Simulation summary

reaction Hf(CH3)2Cp2* → Hf(CH2)(CH3)Cp2* + H* on Hf/N-terminated HfN(100) | optB88-vdW//rev-vdW-DF2 (remark: the same calculation in rev-vdW-DF2 missed its lab check; an adsorbed state has a lower form, perhaps behind a barrier; the barrier may be too low, as DFT didn't follow the whole path) | E_a from the adsorbed reactant: 1.14 eV
reaction Ru(Me-amd)2(CO)2* → Ru(CH3NC(CH3)NCH2)(Me-amd)(CO)2* + H* on Ru(0001) precovered with 1.9 Me-amd per nm², 1.59 nm² cell, Me-amd: N,N'-dimethylacetamidinate | r²SCAN+rVV10//rev-vdW-DF2 (remark: the same calculation in rev-vdW-DF2 missed its lab check on clean surfaces' barriers) | E_a from the adsorbed reactant: 0.45 eV | TS energy vs. gas-phase reactant: -3.78 eV
dissociation of adsorbed N(CH3)3 into CH3N(CH2)CH3* and H* on Al-terminated NiAl(100) | rev-vdW-DF2 (remark: this method missed its lab check) | E_a from the adsorbed reactant: 1.11 eV | TS energy vs. gas-phase reactant: -0.08 eV
the reaction Mo(N(CH3)2)4* → Mo(N(CH3)2)3* + N(CH3)2* on Si-terminated tetragonal MoSi2(112) precovered with 19.4 Mo per nm², 1.65 nm² cell | RPBE//rev-vdW-DF2 | E_a from the adsorbed reactant: 0.24 eV | TS energy vs. gas-phase reactant: -1.79 eV
hydrogen loss from adsorbed Ti(CH3)2 (Ti(CH3)2* → Ti(CH2)(CH3)* + H*) on the Si/Ti-terminated C54-TiSi2(131) slab with bulk axes a < b < c | r²SCAN+rVV10//rev-vdW-DF2 (remark: the same calculation in rev-vdW-DF2 missed its lab check; the barrier may be too low, as DFT didn't follow the whole path) | E_a from the adsorbed reactant: 1.05 eV
reaction Ir(C2H4)2(acac)* → Ir(C2H4)(acac)* + C2H4* on Ir(111) precovered with 5.0 C2H5 per nm², 1.61 nm² cell, acac: acetylacetonate | RPBE//rev-vdW-DF2 (remark: DFT didn't follow the whole path; the reactant is unbound in this method, so this means little) | E_a from the adsorbed reactant: 3.82 eV
reaction Rh(acac)(cod)* → Rh(acac)* + cod* on Rh(211) precovered with 1.1 acac per nm², 1.78 nm² cell, acac: acetylacetonate, cod: 1,5-cyclooctadiene | rev-vdW-DF2 (remark: this method missed its lab check on clean surfaces' barriers; the barrier may be far too high, as the path may not begin at the reactant's lowest pose; close to its periodic image, so may depend on the cell's size; DFT didn't follow the whole path) | E_a from the adsorbed reactant: 1.11 eV | TS energy vs. gas-phase reactant: -2.37 eV
CH3NC(CH2)NCH2* → CH3NC(CH2)N* + CH2* on the Al/Cu-terminated η2-CuAl(001) surface, indexed with b < c < a | RPBE//rev-vdW-DF2 | E_a from the adsorbed reactant: 1.51 eV